With PBEsol, we obtain for the band of the bend of OH bonded to two Al and Hf (the lower in wavenumber of 2 such; 2 modes per cell) at the reacting site before the step O-HfCl3* + H2O → O-HfCl2(OH)* + HCl (earlier: HfCl4 binds at O-H and loses Cl as HCl) on α-Al2O3(0001) (hydroxylated, bridging OH: 15.3 nm⁻²) (cell area 1.4 nm²) (remark: such values missed their lab check in r2SCAN+rVV10; less sure, as it couples to atoms that were held) a harmonic band position averaged over modes with intensities as weights of 806 cm-1.
With rev-vdW-DF2, we obtain for the band of the C-H stretch of CH3 bonded to N (the 2nd highest in wavenumber of 3 such; one mode per cell) at the reacting site after the step N-H* + HfCp(NMe2)3 → N-Hf(C5H5)(NMe2)2* + HNMe2 on β-Si3N4(0001) (NH2: 6.0 nm⁻², NH: 6.0 nm⁻²) (cell area 1.5 nm²) (remark: such values missed their lab check in r2SCAN+rVV10; the product may have lower forms) a harmonic vibrational frequency of 3011 cm-1.
Calculations on the band of the antisymmetric C-H stretch of CH3 bonded to N (the higher in wavenumber of 2 such; 7 modes per cell) at the reacting site after the step Hf(NMe2)4 → Hf(NMe2)3* + NMe2* on bare Ru(0001) (1.0 nm² cell) with r²SCAN+rVV10 (remark: such values missed their lab check in r2SCAN+rVV10; the product may have lower forms) yield a harmonic band position averaged over modes with intensities as weights of 3002 cm-1, an anharmonic vibrational frequency in the Morse approximation of 2861 cm-1 and a harmonic frequency with H replaced by D of 2222 cm-1.
With PBEsol at r²SCAN's lattice, we obtain for the Mg(Si)–Mg(Si) complex in 4H-silicon carbide (4H polytype, charge -1, C1 but nearly Cs symmetry, local vibrational mode: the 2nd highest of 3, mostly of atoms other than the defect's Mg, in a phonon gap) (remark: its lab check passed, but had no case like this; the ground state's spin is unsure) a harmonic frequency of 663 cm-1.
With rev-vdW-DF2, we obtain for the band of the Si-H stretch of SiH bonded to four Si (one mode per cell) at the reacting site after the step SiH3CH3(g) → SiH2CH3* + H* (at an adatom and the nearest rest atom (bare Si and bare Si)) on clean Si(111)-2×2 with adatoms (1.5 nm² cell) (remark: the product may have lower forms) a harmonic vibrational frequency of 2031 cm-1.
With PBEsol at r²SCAN's lattice, we obtain for the H(i)–C(O) complex in monoclinic hafnium oxide in P21/c (charge -1, at a 4-fold site of O, C1 symmetry, local vibrational mode: the highest of 2, mainly a stretch of C-H) a harmonic frequency of 2795 cm-1.
With PBEsol, we obtain for the H(i)–F(S) complex in 2H-molybdenum disulfide (2H polytype, at the measured lattice, charge 0, Cs symmetry, local vibrational mode: the 3rd highest of 3, a bend or wag of H across its bonds to Mo and F) a harmonic frequency of 617 cm-1.
With HSE06 at r²SCAN's lattice, we obtain for the H(i)–Vac(O) complex in rutile (titanium dioxide) (charge +1, C2v symmetry, local vibrational mode: the 2nd highest of 2) (remark: the perfect host has unstable modes in r2SCAN; the H fills the vacancy) a harmonic vibrational frequency (78-site supercell, single k-point) of 1010 cm-1.
With PBEsol, we obtain for the band of the antisymmetric Ru-C stretch of CH bonded to two C and Ru (one mode per cell) at the reacting site after the step O-H* + RuCp2 → O-Ru(C5H5)* + CpH on α-cristobalite SiO2(101) surface with 4.9 single silanol groups per nm² (cell area 1.6 nm²) (remark: such values missed their lab check in r2SCAN+rVV10; the product may have lower forms) a harmonic vibrational frequency of 483 cm-1.
With ωB97X-D3(BJ), we obtain for gaseous PtBr3⁺ (singlet, cation of: platinum tribromide) an ω_1 (harmonic, 6 modes in ascending order) of 32 cm-1, an ω_2 (harmonic, 6 modes in ascending order) of 52 cm-1, an ω_3 (harmonic, 6 modes in ascending order) of 52 cm-1, an ω_4 (harmonic, 6 modes in ascending order) of 291 cm-1, an ω_5 (harmonic, 6 modes in ascending order) of 310 cm-1 and an ω_6 (harmonic, 6 modes in ascending order) of 311 cm-1.
With PBEsol, we obtain for the band of the Ge-H stretch of GeH bonded to three Ge (one mode per cell) at the reacting site before the step AsH3(g) + H* → AsH2* + H2(g) (at a surface Ge atom) on H-covered Ge(111) surface (cell area 1.2 nm²) a harmonic vibrational frequency of 1984 cm-1.
Calculations on the F(i)–Vac(Ga) complex in wurtzite gallium nitride (charge -2, Cs symmetry, local vibrational mode: the only one, mainly a stretch of N-F) with PBEsol at r²SCAN's lattice yield a harmonic frequency of 849 cm-1.
Calculations on Si on Ga's site in β-Ga2O3 in C2/m (charge +1, at a 4-fold site of Ga, Cs symmetry, local vibrational mode: the 3rd highest of 4) with r2SCAN (remark: its lab check passed, but had no case like this; may lie within the host's longitudinal optical band) yield a harmonic frequency of 855 cm-1 and a harmonic vibrational frequency with silicon-30 substituted for the defect's silicon-28 atom of 847 cm-1.
With RPBE at r²SCAN's lattice, we obtain for the H(i)–N(O) complex in IGZO in P2/m (Ga and Zn ordered in rows, charge 0, Cs symmetry, local vibrational mode: the 3rd highest of 3, a bend or wag of H across its bond to N) a harmonic frequency of 908 cm-1.
Calculations on the band of the symmetric N-H stretch of NH2 bonded to Al and Hf (one mode per cell) at the reacting site after the step N-H* + HfCl4 → N-HfCl3* + HCl on NH2/H-terminated AlN(10-10) (one NH2 on each surface Al, one H on each surface N) (cell area 0.9 nm²) with PBEsol (remark: the product may have lower forms) yield a harmonic vibrational frequency of 3308 cm-1.
Calculations on gaseous OsCl3⁺ (triplet, cation of: osmium trichloride) with ωB97X-D3(BJ) yield an ω_1 (harmonic, 6 modes in ascending order) of 80 cm-1, an ω_2 (harmonic, 6 modes in ascending order) of 123 cm-1, an ω_3 (harmonic, 6 modes in ascending order) of 123 cm-1, an ω_4 (harmonic, 6 modes in ascending order) of 485 cm-1, an ω_5 (harmonic, 6 modes in ascending order) of 511 cm-1 and an ω_6 (harmonic, 6 modes in ascending order) of 511 cm-1.
With r2SCAN, we obtain for the H(i)–C(As) complex in cubic gallium arsenide (charge 0, C3v symmetry, local vibrational mode: the 4th highest of 4) a harmonic frequency of 451 cm-1, an ω_harm (defect H → D) of 437 cm-1 and a harmonic LVM frequency (defect carbon as ¹³C instead of ¹²C) of 436 cm-1.
With HSE06 at r²SCAN's lattice, we obtain for the H(i)–Al(Zr) complex in ordered Hf0.5Zr0.5O2 in Pc (polar orthorhombic phase, Hf and Zr in alternate (001) planes, charge -2, C1 symmetry, local vibrational mode: the 2nd highest of 3) a harmonic vibrational frequency (96-site supercell, single k-point) of 1179 cm-1.
Calculations on the band of the symmetric Mo-O stretch of O bonded to three Mo (mixed with the motion of the slab's own bonds; 8 modes per cell) on Mo(110), with half a layer of O in threefold hollows (2×1) (cell area 1.1 nm²) with rev-vdW-DF2 (remark: such values missed their lab check in r2SCAN+rVV10) yield a harmonic band position averaged over modes with intensities as weights of 585 cm-1.
With ωB97X-D3(BJ), we obtain for gaseous PO2H⁻ (doublet, anion of: hydridodioxophosphorus) an ω_1 (harmonic, 6 modes in ascending order) of 438 cm-1, an ω_2 (harmonic, 6 modes in ascending order) of 794 cm-1, an ω_3 (harmonic, 6 modes in ascending order) of 941 cm-1, an ω_4 (harmonic, 6 modes in ascending order) of 1050 cm-1, an ω_5 (harmonic, 6 modes in ascending order) of 1236 cm-1 and an ω_6 (harmonic, 6 modes in ascending order) of 2068 cm-1.
With ωB97X-D3(BJ), we obtain for gaseous MgCl(OH)⁺ (doublet, cation of: chloro(hydroxo)magnesium) an ω_1 (harmonic, 6 modes in ascending order) of 194 cm-1, an ω_2 (harmonic, 6 modes in ascending order) of 257 cm-1, an ω_3 (harmonic, 6 modes in ascending order) of 427 cm-1, an ω_4 (harmonic, 6 modes in ascending order) of 521 cm-1, an ω_5 (harmonic, 6 modes in ascending order) of 644 cm-1 and an ω_6 (harmonic, 6 modes in ascending order) of 3839 cm-1.
Calculations on a N(i) center in monoclinic zirconia (charge +3, C1 symmetry, local vibrational mode: the 3rd highest of 3) with RPBE at r²SCAN's lattice (remark: its lab check passed, but had no case like this) yield a harmonic frequency of 851 cm-1.